First-principles data

According to rev-vdW-DF2, *CH2OH → *CHOH + *H over Ir(111) (remark: not checked against measurements) has a reaction energy E_rxn, non-interacting separate adsorbates of -0.31 eV. According to rev-vdW-DF2//r2SCAN+rVV10, the etch step *NbF4 + *F → NbF5(g) (the Nb is an adatom, and takes F from the terrace) on Nb(110) with 0.8×10¹⁴ cm⁻² F adsorbed on the terrace (surface unit cell of 1.23 nm²) (remark: not checked against measurements; its electronic state is in doubt) has a reaction energy to the adsorbed product in its lowest form found of 1.01 eV. According to r2SCAN+rVV10//rev-vdW-DF2, the reaction CH3CCC(CH3)O* → CH3CCCCH3* + O* on Al-terminated RuAl(100) (remark: not checked against measurements) has a reaction energy E_rxn, non-interacting separate adsorbates of -0.10 eV. At the rev-vdW-DF2//r2SCAN+rVV10 level, the reaction MoO2Cl2 → MoO2Cl* + Cl* on bare tetragonal W2N(001), of the β-Mo2N type (1.46 nm² surface unit cell) (remark: not checked against measurements; its electronic state is in doubt; the product is barely a minimum; the slab has a lower form) shows an energy change of reaction from isolated reactants to adsorbed products of -5.62 eV. At the r2SCAN+rVV10 level, the reaction C4H10N* + H2O → BuNH2 + OH* at a full inhibitor layer of butylamine (bound by BuNH2 → C4H10N* + ½ H2; 6.1 per nm²) on bare Cu(111) (1.48 nm² cell) (remark: this method missed its lab check on layers' densities and losses) shows an energy change of reaction from isolated reactants to adsorbed products of -0.41 eV, a ΔE, separated reactants → separated products of 0.33 eV and a gaseous product desorption energy of 0.74 eV. According to rev-vdW-DF2//r2SCAN+rVV10, the reaction As (adatom) + Si (top layer) → As (top layer) + Si (adatom) (an adatom's exchange into the top layer) on clean Si(001)-2x1 (surface cell area 2.36 nm²) (remark: not checked against measurements; a bare dimer is flat rather than buckled in some state) has a ΔE_rxn of -0.03 eV. According to RPBE//rev-vdW-DF2, the reaction Ru(cyclo[CCHCHCHCH])(Cp)* → Ru(Cp)* + cyclo[CCHCHCHCH]* on Ru(10-11) (remark: this method puts whole depositions too far uphill) has a reaction energy E_rxn, non-interacting separate adsorbates of -0.11 eV. At the optB88-vdW//rev-vdW-DF2 level, *HCOO → *HCO + *O over Mo(110) (remark: not checked against measurements) shows a reaction energy E_rxn, non-interacting separate adsorbates of -1.50 eV. At the HSE06-D3(BJ)//r2SCAN+rVV10 level, the reaction O-H* + O-Hf(OH)3* → (O)2Hf(OH)2* + H2O (condensation; following O-H* + HfCl4 → O-HfCl3* + HCl and then O-HfCl3* + H2O → O-HfCl2(OH)* + HCl and then O-HfCl2(OH)* + H2O → O-HfCl(OH)2* + HCl and then O-HfCl(OH)2* + H2O → O-Hf(OH)3* + HCl; the grafted Hf is bonded to one O and two OH of the surface) on hydroxylated α-Al2O3(0001) surface (15.3 bridging OH nm⁻²) (surface cell area 1.37 nm²) (remark: not checked against measurements) shows an overall reaction energy, products separated of 1.62 eV, an energy of reaction to the separated products, best of the sites examined of 1.43 eV, a reaction energy to the adsorbed products, before desorption of 0.29 eV and a ΔE_des of the gaseous product of 1.33 eV. According to r2SCAN+rVV10//rev-vdW-DF2, decomposition of surface-bound Ni(PF3) to Ni* and PF3* on Si-terminated NiSi2 (111) (remark: this method puts whole depositions too far uphill) has a reaction energy E_rxn, non-interacting separate adsorbates of 1.30 eV. At the rev-vdW-DF2//r2SCAN+rVV10 level, the etch step *WF4 + *F → WF5(g) (the W is an adatom, and takes F from the terrace) on W(110) with 0.9×10¹⁴ cm⁻² F adsorbed on the terrace (surface unit cell of 1.13 nm²) (remark: not checked against measurements) shows a reaction energy to the adsorbed products, before desorption of 0.65 eV and a reaction energy to the adsorbed product in its lowest form found of 0.57 eV. According to rev-vdW-DF2//r2SCAN+rVV10, the reaction Hf(NMe2)4 → C8H23HfN4* + H* (by C-H scission, on the surface's metal atoms; Hf(NMe2)4 = tetrakis(dimethylamido)hafnium) on TiN (100), bare (1.16 nm² surface unit cell) (remark: not checked against measurements) has an energy change of reaction from isolated reactants to adsorbed products of -2.24 eV. At the RPBE//r2SCAN+rVV10 level, the reaction Ga(CH3)3(g) + H* → Ga(CH3)2* + CH4(g) (exchange with a surface group; the molecule's C atom bonds to the surface group's H atom, and the rest of the molecule stays on the surface) at a surface Ga atom on H-covered GaN(0001) (H on three top atoms in four, 1.05 nm² cell) (remark: not checked against measurements; other bonds change too; the product isn't quite the equation's) shows an energy of reaction between isolated reactants and isolated products of 0.79 eV, a reaction energy ΔE, separated reactants → adsorbed products (before desorption) of 0.88 eV and a ΔE_des of the gaseous product of -0.09 eV. According to r2SCAN+rVV10//rev-vdW-DF2, the elementary step SiClN(CH3)2* + * → SiN(CH3)2* + Cl* on CoSi2(111) with Si termination (remark: not checked against measurements) has a reaction energy E_rxn, non-interacting separate adsorbates of 0.07 eV. According to RPBE//rev-vdW-DF2, the elementary step SiCl2* → SiCl* + Cl* on the Si termination of C54-TiSi2(111) at 17.6 nm⁻² Si precoverage (1.36 nm² surface supercell) (remark: not checked against measurements; the surface itself rearranges; the layer rearranges into a lower form than its reference; an adsorbed state may be short-lived; the layer has a lower arrangement that the search missed; the search may have missed a lower arrangement of the layer) has a reaction energy E_rxn, non-interacting separate adsorbates of 0.17 eV. At the r2SCAN+rVV10 level, the etch step (*Si)2GeCl2 + Cl(g) → (*Si)GeCl3 + *Si• (Cl• breaking the Ge-Si back bond, from the Ge side; once the site has reacted with 1 Cl2) on Si0.5Ge0.5(100)-(2×1), with one Cl on each dimer atom (at a site where one Ge atom starts bonded to Cl at 2.14, Cl at 2.24, Si at 2.37, Si at 2.46 Å, 1.22 nm² cell) (remark: not checked against measurements; includes the strain of a crowded layer; its electronic state is in doubt; one random arrangement of the alloy; without the halogen atom's spin-orbit coupling) shows a reaction energy ΔE = E(product) − E(separated reactants), most favorable site found of -2.26 eV.